First-principles data

PBEsol ΔSCF on r²SCAN+rVV10 geometries predicts that an N atom (in C4H13N2Si; bonded to 2 C and Si; accepting an H bond from O) of the adsorbed product of the step O-H* + SiH(NMe2)3 → O-SiH(NMe2)2* + HNMe2 on α-cristobalite SiO$_2$ (101) with silanol number α$_{OH}$ = 4.9 nm⁻² (single silanols) (coverage = 0.61/nm2) (remark: its lab check passed, but had no case like this; the product may have lower forms) has a core-level N 1s binding energy (from the vacuum level of the adsorbate-free surface, calibrated to one measured line) of 404.62 eV.
r²SCAN ΔSCF on r²SCAN+rVV10 geometries gives a surface N atom (bonded to 3 Si; level with the surface's top heavy atom; one of 3 alike) of bare β-Si$_3$N$_4$ (0001) surface (remark: its lab check passed, but had no case like this; the surface is metastable, as it has a lower form) a core-level N 1s binding energy (from the vacuum level, calibrated to one measured line) of 404.16 eV, a core-level N 1s binding-energy shift (relative to the substrate's own line) of 1.52 eV, an initial-state part of the N 1s shift (relative to the substrate's own line) of 1.58 eV and a final-state (screening) part of the N 1s shift (relative to the substrate's own line) of -0.06 eV.